Calculated properties

With MACE-MPA-0 (machine-learned potential), we obtain for a (11-20)-oriented surface of ordered CeP0.5As0.5 (R-3m, no. 166) (4.1 Å thick) a surface energy σ of 1.07 J m-2.
With rigid-ion Morse (force field), we obtain for the (001) surface of α-cristobalite SiO2 (P41212) (8.8 Å film) a surface energy σ of 2.27 J m-2. Measurements on SiO2 (amorphous) find a mean surface energy of 0.27 J/m² (surface enthalpy).
Calculations on a (11-20)-oriented surface of PdFe (R-3m, no. 166) (8.1 Å thick) with EAM (force field) yield a surface energy σ of 1.81 J m-2.
With PBE, we obtain for a (0001)-oriented surface of LiFe6Ge4 (R-3m, no. 166) (6.4 Å thick) (remark: doubtful: it includes the strain energy of another functional's geometry) a surface energy σ of 1.33 J m-2.
Calculations on a (11-20)-oriented surface of MgSnAs2 (R3m, no. 160) (8.6 Å thick) with SevenNet-l3i5 (machine-learned potential) yield a surface energy σ of 0.40 J m-2.
Calculations on a (11-20)-oriented surface of ZrNb3C4 (R-3m, no. 166) (6.4 Å thick) with r2SCAN yield a surface energy σ of 3.23 J m-2.
With optB88-vdW, we obtain for a (010)-oriented surface of ordered GeS0.5Te0.5 (Cm, no. 8) (8.1 Å thick) (remark: doubtful: it includes the strain energy of another functional's geometry) a surface energy σ of 0.39 J m-2.
With PET-MAD-S 1.6 (machine-learned potential), we obtain for a (001)-oriented surface of TiSi2O6 (C2/c, no. 15) (10.1 Å thick) a surface energy σ of 2.04 J m-2.
With PBEsol, we obtain for a (100)-oriented surface of N-melilite (Y2Si3N4O3) (3.8 Å thick) a surface energy σ of 1.82 J m-2.
With r2SCAN, we obtain for a (110)-oriented surface of Pb6S3SeTe2 (P2/m, no. 10) (11.5 Å thick) (remark: doubtful: it includes the strain energy of another functional's geometry) a surface energy σ of 0.34 J m-2.
With PBEsol, we obtain for a (11-20)-oriented surface of Na2TaNbO6 (R-3, no. 148) (8.2 Å thick) a surface energy σ of 1.19 J m-2.
Calculations on a (11-20)-oriented surface of CuGaPCl (R3m, no. 160) (3.9 Å thick) with PBE yield a surface energy σ of 0.31 J m-2.
With PBE, we obtain for the (001) surface of Mg2Cd (Cmcm) (10.1 Å film) a surface energy σ of 0.54 J m-2.
Calculations on a (110)-oriented surface of gamma-TiAl (10.0 Å thick) with PBE yield a surface energy σ of 1.63 J m-2.
Calculations on a (110)-oriented surface of MgTe (F-43m, no. 216) (16.1 Å thick) with rSCAN (remark: doubtful: it includes the strain energy of another functional's geometry) yield a surface energy σ of 0.37 J m-2.
Calculations on a (110)-oriented surface of ordered Zr0.5Ti0.5Si2 (F222, no. 22) (6.4 Å thick) with PBE yield a surface energy σ of 1.96 J m-2.
With PBEsol, we obtain for a (10-10)-oriented surface of NbMo2 (P-3m1, no. 164) (5.3 Å thick) (remark: doubtful: the cells may differ in a second way, such as a distortion that only some of them made, so their differences needn't come from the stated change) a surface energy σ of 2.73 J m-2.
With PBE+D3(BJ), we obtain for a (100)-oriented surface of ZnSnN2 (Pca2_1, no. 29) (5.9 Å thick) (remark: doubtful: it includes the strain energy of another functional's geometry) a surface energy σ of 1.33 J m-2.
With MS2, we obtain for a (11-20)-oriented surface of ordered In0.5Al0.5As (P3m1, no. 156) (6.2 Å thick) (remark: doubtful: it includes the strain energy of another functional's geometry) a surface energy σ of 0.64 J m-2.
Calculations on the (10-10) surface of hcp Tc (P63/mmc) (4.7 Å film) with vdW-DF yield a surface energy σ of 2.53 J m-2.
With PBE, we obtain for a (001)-oriented surface of rutile-type RhO2 (7.8 Å thick) a surface energy σ of 1.96 J m-2.
With PET-MAD-S 1.6 (machine-learned potential), we obtain for the (110) surface of Ge2N2O (Imm2) (5.9 Å film) a surface energy σ of 1.70 J m-2.
With LDA, we obtain for the (010) surface of GeSiN2O (Cc) (8.5 Å film) (remark: doubtful: it includes the strain energy of another functional's geometry) a surface energy σ of 2.13 J m-2.
With EAM (force field), we obtain for the (0001) surface of Ti3Al (P63/mmc) (11.5 Å film) a surface energy σ of 1.25 J m-2.
Calculations on the (010) surface of FeNiB2 (Pmn21) (10.2 Å film) with r2SCAN (remark: doubtful: it includes the strain energy of another functional's geometry) yield a surface energy σ of 2.63 J m-2.
With PBEsol, we obtain for a (0001)-oriented surface of dhcp Al (11.7 Å thick) (remark: doubtful: it includes the strain energy of another functional's geometry) a surface energy σ of 1.05 J m-2. When Al (Fm-3m) is measured, the mean surface energy is 0.98 J/m² (crystal-vapor).
Calculations on a (110)-oriented surface of anatase-type ZrO2 (5.7 Å thick) with PET-OMat-S+D3(BJ) (machine-learned potential) yield a surface energy σ of 1.60 J m-2. As measured, ZrO2 (monoclinic, P21/c) has a mean surface energy of 3.4 J/m² (surface enthalpy, anhydrous surface, averaged over facets, calorimetry on nanoparticles).
Calculations on the (11-20) surface of Pb5S3Se2 (R-3m) (8.5 Å film) with PBE (remark: doubtful: it includes the strain energy of another functional's geometry) yield a surface energy σ of 0.27 J m-2.
Calculations on a (001)-oriented surface of ordered Mg0.8Zn0.2O (Immm, no. 71) (7.5 Å thick) with PBEsol yield a surface energy σ of 2.36 J m-2.
Calculations on the (10-10) surface of SiC (P63/mmc) (4.9 Å film) with non-SCC DFTB (tight binding) yield a surface energy σ of 1.44 J m-2. In experiments on SiC (hexagonal, P63mc), the mean surface energy is 3 J/m².
With PBE+D3(BJ), we obtain for a (10-10)-oriented surface of wurtzite CdS (P6_3mc, no. 186) (10.9 Å thick) (remark: doubtful: it includes the strain energy of another functional's geometry) a surface energy σ of 0.49 J m-2.
With PET-OMat-S (machine-learned potential), we obtain for a (100)-oriented surface of ordered AgBr0.5I0.5 (C2/m, no. 12) (12.8 Å thick) (remark: doubtful: the cells may differ in a second way, such as a distortion that only some of them made, so their differences needn't come from the stated change) a surface energy σ of 0.00 J m-2.